Calculated properties

We ran r2SCAN meta-GGA on a Hᵢ center in MoV₂B₆ (space group P6/mmm, #191) and found that its binding energy of one added H atom is -2.38 eV, its volume that one added H atom takes up is 2.6 Å³ and its change of the cell's net moment with one H atom added is 0.00 μB.

We ran r2SCAN meta-GGA on a Hᵢ center in SnPt₂Y₂Lu₃ (space group I4̄2m, #121) and found that its binding energy of one added H atom is 1.22 eV, its volume that one added H atom takes up is 0.1 Å³ and its change of the cell's net moment with one H atom added is -0.69 μB.

We ran r2SCAN meta-GGA on interstitial H in La2Al3Si (space group Pmm2) and found that its binding energy of one added H atom is 0.49 eV, its volume that one added H atom takes up is -1.6 Å³ and its change of the cell's net moment with one H atom added is 0.00 μB.

When interstitial H in LaMgNi4 (space group F-43m) is calculated with r2SCAN meta-GGA, the binding energy of one added H atom is 0.43 eV, the volume that one added H atom takes up is 4.5 Å³ and the change of the cell's net moment with one H atom added is -0.71 μB.